First-principles data

We ran HSE on Ba6ZrS8 (space group Fm-3m, no. 225) and found that its calculated least direct gap is 3.17 eV, its calculated band gap with spin-orbit coupling is 3.13 eV, its density is 3.94 g/cm³ and its energy above competing phases is 18 meV/atom. Measurements on Y3Sc2Al3O12 (Ia-3d) find a band gap of 6.0 eV (garnet, 298 K). When Y3Sc2Al3O12 (space group Ia-3d, no. 230) is calculated with HSE, the calculated least direct gap is 6.14 eV and the calculated band gap with spin-orbit coupling is 6.14 eV. We ran HSE on Ba2Ge5Si3O18 (space group P-6, no. 174) and found that its calculated least direct gap is 5.53 eV. When Bi2SiO5 (space group Cmc2_1, no. 36) is calculated with r²SCAN, the calculated least direct gap is 3.31 eV. When Sr2LaBeO5 (space group Pnma, no. 62) is calculated with HSE, the calculated least direct gap is 0.98 eV. We ran r²SCAN on CuMg2InSe4 (space group I-42m, no. 121) and found that its calculated least direct gap is 1.11 eV. When Li3LuP2 (space group P-3m1, no. 164) is calculated with HSE, the calculated least direct gap is 2.01 eV. We ran HSE on Sr7ZrN6 (space group Pbcn, no. 60) and found that its calculated least direct gap is 1.95 eV. We ran HSE on CaAlGeH (space group P4/nmm) and found that its calculated least direct gap is 0.16 eV. When orthorhombic Sr2Si is calculated with HSE, the calculated least direct gap is 0.82 eV. When CaCdSeS (space group P3m1, no. 156) is calculated with HSE, the calculated least direct gap is 1.68 eV. When Hg2CdTe3 (space group Cc, no. 9) is calculated with HSE, the calculated least direct gap is 0.41 eV.